formula  case  method  remark  surface-normal KE of ZnBr at 14.11 fs [eV]  surface-normal KE of ZnBr at 25.51 fs [eV]  surface-normal KE of ZnBr at 39.84 fs [eV]  surface-normal KE of ZnBr at 55.27 fs [eV]  surface-normal KE of ZnBr at 71.54 fs [eV]  surface-normal KE of ZnBr at 88.47 fs [eV]
initially bare amorphous InGaZnO4 surface with O replaced by 2 Br (0.9 per nm²)  recoil ejection of ZnBr from the surface, 12.58 eV recoil along the outward surface normal applied to ZnBr as a unit, bridging ligands included, 2 Zn-O, 1 Zn-Br and 1 Br-Zn surface bonds, Zn 1.53 Å beneath the topmost atom, 1.16 nm² supercell, T = 0 K, single MD trajectory  r2SCAN molecular dynamics  a learned potential made the glass  11.79  10.83  9.56  8.18  6.81  5.52